Computed values

Q: What does r²SCAN give for the Sc-Si pair (Sc_Al–Si_Al) in AlN (charge state +1, C1 symmetry)?
A: The mean distance from Si to 4 N neighbours (for the defect's Si) is 1.772 Å and the net spin moment is 0 μB.